Calculated properties

Task: estimate the hybrid DFT (HSE06) result for an AuCsTe2Se(110) slab [C2/c, No. 15] (film 11.6 angstroms in thickness).
Answer: calculated band gap 0.94 eV